Computed values

Ca1 O1 S3 Y2 (space group Cm)
functional: HSE06 hybrid DFT
v_t (polycrystal): 3.341 km/s
Debye temperature derived from elastic moduli: 388.9 K

Lu2 O2 Te1 (space group P-3m1)
functional: MACE-MPA-0 (machine-learned potential)
ΔH_f: -3.02 eV atom⁻¹